Compound & Space group & Case & Functional & Remark & Surface energy per unit area [J/m²] \\
\hline
Ta$_{5}$Ge$_{3}$ & I4/mcm & (213) face & r2SCAN+rVV10 & - & 2.34 \\
Ti$_{2}$GaO & P6$_{3}$/mmc & (10-10) face & DFT-PBEsol & - & 1.43 \\
RbMgCl3 & P63/mmc & (10-11) surface & r2SCAN+rVV10 & - & 0.34 \\
BaSm$_{2}$FeS$_{5}$ & I4/mcm & (102) face & DFT-r2SCAN & - & 0.61 \\
TaSi$_{15}$B$_{8}$P$_{8}$ & C2 & (22-1) face & DFT-r2SCAN & may be polar & 1.72 \\
vanadium(IV) telluride & C2/m & (001) face & r2SCAN+rVV10 & - & 0.20 \\
Ti$_{6}$Ge$_{5}$ & Ibam & (010) face & r2SCAN+rVV10 & - & 1.83 \\
KHS2O7 & P21/c & (10-1) surface & DFT-r2SCAN & - & 0.14 \\
wurtzite-kesterite AZTS & - & (10-2) face & DFT-r2SCAN & - & 0.41 \\
ordered Zr$_{0.5}$Ti$_{0.5}$S$_{3}$ & Pm & (001) face & r2SCAN+rVV10 & - & 0.18 \\
ordered Mg$_{0.25}$Hg$_{0.75}$Se & P-43m & (100) face & r2SCAN+rVV10 & may be polar & 1.34 \\
rock-salt SnTe & Fm-3m & (100) surface & DFT-r2SCAN & - & 0.20 \\
ordered Hf$_{0.5}$Zr$_{0.5}$Zn & Fm-3m & (210) face & DFT-r2SCAN & - & 2.06 \\
TiGe$_{2}$O$_{6}$ & C2/c & (110) face & DFT-r2SCAN & - & 0.64 \\
Hg$_{2}$BeTe$_{3}$ & Cc & (101) face & r2SCAN+rVV10 & - & 0.33 \\
trititanium aluminide & P6$_{3}$/mmc & (30-31) face & DFT-r2SCAN & - & 2.19 \\
LiMgPtAl & F-43m & (110) face & DFT-PBEsol & - & 1.24 \\
PbInTe$_{2}$ & R-3m & (11-26) face & r2SCAN+rVV10 & - & 0.40 \\
ordered Mg$_{0.5}$Cd$_{0.25}$Zn$_{0.25}$Se & I-42m & (110) face & DFT-r2SCAN & - & 0.47 \\
BaGa$_{2}$O$_{3}$S & Imm2 & (110) face & DFT-r2SCAN & - & 0.97 \\
tetragonal strontium hafnium oxide & I4/mcm & (100) face & r2SCAN+rVV10 & - & 1.58 \\
LuPt$_{2}$B & P6$_{2}$22 & (11-21) face & DFT-r2SCAN & - & 1.84 \\
LaGa2Al2 & I4/mmm & (112) surface & DFT-r2SCAN & - & 0.80 \\
Cu$_{2}$InO$_{4}$ & I4$_{1}$/a & (101) face & DFT-r2SCAN & - & 1.38 \\
L10 MnIr & P4/mmm & (110) surface & DFT-r2SCAN & - & 2.80 \\
LiPd & P-6m2 & (10-12) surface & DFT-r2SCAN & - & 1.23 \\
Sr$_{3}$LaMg$_{8}$(PO$_{4}$)$_{8}$ & P3 & (01-11) face & DFT-r2SCAN & - & 0.64 \\
Ti$_{2}$ZnGa$_{3}$ & Cmmm & (010) face & DFT-r2SCAN & - & 1.51 \\
ordered Ga$_{2}$Sn$_{0.125}$Ge$_{0.875}$S & I-4 & (001) face & DFT-r2SCAN & - & 0.82 \\
K$_{3}$Ge(OH)S$_{3}$·H$_{2}$O & P-1 & (001) face & r2SCAN+rVV10 & - & 0.30 \\
Ta$_{3}$GeC$_{2}$ & P6$_{3}$/mmc & (10-12) face & DFT-r2SCAN & - & 1.84 \\
orthorhombic perovskite NdVO$_{3}$ & - & (111) face & DFT-r2SCAN & may be polar & 1.62 \\